Computed values

Crystal, Space group, Case, Theory, Result
ZrBaP2, #12, -, vdW-DF3-opt1, cell volume per atom 24 Å³/atom
Cs2LiRhCl6, P-3m1, "neutral Li-on-Cl antisite, 30-atom cell", DFT-HSE06, calculated widest band gap in the vicinity of the Fermi level 1.832 eV; calculated electronic gap between occupied and empty levels 1.832 eV
Bi2O2Te, #139, "Cl dopant on an O site, on 1 of 10 sublattice sites", DFT-HSE06, calculated widest band gap in the vicinity of the Fermi level 0.514 eV; calculated electronic gap between occupied and empty levels 0.000 eV
(001)-oriented IrScY surface, #62, 8.6 Å thick film, DFT-PBEsol, electron work function 3.1 eV